Simulation summary

With r²SCAN, we obtain for AlTa$_{4}$C$_{3}$ MAX phase (10$\bar{1}$1) (outermost layer Ta, subsurface TaC) a work function Φ of 4.54 eV. Calculations on Ru$_{3}$Zr$_{2}$Sb$_{2}$ (01$\bar{1}$2) in R3m (outermost layer 2 Sb, subsurface 2 Ru) with r²SCAN yield a work function Φ of 4.78 eV.